Within HISS, a P substitutional on Se (P_Se) (site 1 of 3) in ZrHfSe3Te in P-3m1 (on 1 of 18 sublattice sites) is found to have a N(E) within ~0.4 eV of EF of 0.122 states/eV per atom. a GaFe6(10-11) slab in R-3m (film 10.2 angstroms in thickness) was studied in HSE06 hybrid DFT, where its total magnetic moment per atom equals 2.44 μ_B/atom. A Se substitutional on Br (Se_Br) (site 2 of 2) in AuFr5Br4 in Fmmm (on 1 of 12 sublattice sites) was studied in HSE06 hybrid DFT, where its ΔE_sub equals 2.83 eV. an Al5Co6Nb(010) slab in Cmmm (film 6.1 angstroms in thickness) was studied in SevenNet-l3i5 (machine-learned potential), where its surface energy σ equals 1.75 J/m². The neutral Ta vacancy (V_Ta) (site 2 of 3) in Ta5HfC6 in P-3m1 (calculated in a cell of 48 atoms) was studied in MS1, where its N(E) within ~0.4 eV of EF equals 0.273 states/eV per atom. Within GGA-PBEsol, AgMgBa in P4/nmm is found to have a N(E) within ~0.4 eV of EF of 0.780 states/eV per atom. RuCo2Ni3Al6 in P2/m was studied in GGA-PBEsol, where its N(E) within ~0.4 eV of EF equals 0.432 states/eV per atom, its electron spin polarization in an energy window around EF equals 3.97 %, its Hill-averaged shear modulus GH equals 91.11 GPa, its E_VRH equals 234.9 GPa, its highest spin magnetic moment among all atomic sites equals 0.270 μ_B and its VRH Poisson's ratio equals 0.289. The (001) surface of Pt5Ni4 in C2/m (22.7 Å film) was studied in GGA-PBEsol, where its E_vac − EF equals 5.01 eV. Within GGA-PBEsol, Ba3As2Sb in P-62m is found to have a stiffness matrix element C44 of 19.14 GPa, a VRH Poisson's ratio of 0.307, a polycrystalline longitudinal sound velocity of 3.303 km/s, a transverse acoustic velocity vT in polycrystalline form of 1.744 km/s and a Debye temperature from elastic constants of 173.6 K. The neutral Zn vacancy (V_Zn) in InZnGeN3 in P2_1 (calculated in a cell of 36 atoms) was studied in HSE06 hybrid DFT (remark: doubtful), where its computed maximum gap around the Fermi energy equals 1.157 eV. Within r2SCAN meta-GGA, GaZn3YLa3 in R3m is found to have a formation energy of -0.41 eV per atom. Within HSE06 hybrid DFT, the (11-20) surface of CsLiZrF6 in P312 (8.2 Å film) is found to have a computed band gap Eg of 6.48 eV. The neutral Pt vacancy (V_Pt) (site 3 of 4) in ordered PtGe0.5Si0.5 in Pmc2_1 (supercell size: 32 atoms, reference: pure elements) was studied in GGA-PBEsol, where its E_f equals 1.65 eV. NaLi3H12Si8O24 in P1 was studied in r2SCAN meta-GGA, where its ρ equals 2.263 g/cm3, its average nearest-neighbor distance equals 1.385 Å, its a-axis length equals 6.993 Å, its lattice parameter b equals 8.424 Å, its c lattice constant equals 9.726 Å and its mean bond length at the Na site for 5-fold coordination equals 2.350 Å. Within TASK, a two-dimensional crystal of MoWS2Te2 in Pm (1-layer) (remark: doubtful) is found to have an electron affinity χ of 4.62 eV. The neutral Sb vacancy (V_Sb) in ordered GaAs0.75Sb0.25 in I-42m (calculated in a cell of 40 atoms) was studied in HSE06 hybrid DFT (remark: doubtful: a hybrid seldom loses a moment, so this one has probably kept a false state from its start), where its computed maximum gap around the Fermi energy equals 1.024 eV, its computed occupied-unoccupied gap equals 0.000 eV, its total spin magnetic moment of the cell equals 0.000 μ_B and its highest spin magnetic moment among all atomic sites equals 0.000 μ_B. When GaAs0.75Sb0.25 (alloy, F-43m) is measured, the band gap is 1.08 eV (film, 300 K, photoemission). A Li substitutional on Ge (Li_Ge) in D019 Fe3Ge (on 1 of 6 sublattice sites) was studied in HSE06 hybrid DFT, where its N(E) within ~0.4 eV of EF equals 0.328 states/eV per atom, its electron spin polarization in an energy window around EF equals -40.29 %, its total spin magnetic moment of the cell equals 53.16 μ_B and its highest spin magnetic moment among all atomic sites equals 3.115 μ_B. Au2Pd3Cr in P2/m was studied in GGA-PBEsol, where its N(E) within ~0.4 eV of EF equals 0.900 states/eV per atom and its highest spin magnetic moment among all atomic sites equals 3.196 μ_B. Within GGA-PBEsol, Bi substituting for Ge (site 1 of 3) in Sn4Ge3Si3 in Cm (1 in 9) is found to have a N(E) within ~0.4 eV of EF of 0.206 states/eV per atom. Fe13Ge3 in Pm-3m was studied in GGA-PBEsol, where its N(E) within ~0.4 eV of EF equals 0.974 states/eV per atom, its electron spin polarization in an energy window around EF equals -1.11 % and its highest spin magnetic moment among all atomic sites equals 2.478 μ_B. a Zn2CdMgO4(100) slab in I-4m2 (film 4.4 angstroms in thickness) was studied in GGA-PBEsol, where its ionisation energy equals 4.66 eV. Within r2SCAN meta-GGA, Zr3Pt5 in P4/mmm is found to have a N(E) within ~0.4 eV of EF of 0.428 states/eV per atom. Within r2SCAN meta-GGA, a (001) thin film of Pt4Ti (thickness ≈ 14 Å, indices referred to the ordered cell, Ni substituted for the outermost Pt) is found to have an E_vac − EF of 4.23 eV. Within r²SCAN+D3(BJ), a N substitutional on S (N_S) in WSSe in P-6m2 (on 1 of 8 sublattice sites) is found to have a ΔE_sub of 1.71 eV.